DFT results

| compound | symmetry | method | remark | mixing enthalpy with respect to P4/mmm MoMn$_2$Pt and P4/mmm WMn$_2$Pt [meV per atom] |
|---|---|---|---|---|
| monoclinic Mo$_2$WMn$_6$Pt$_3$ | C2/m | SOGGA11 | doubtful: it includes the strain energy of another functional's geometry | 0.136 |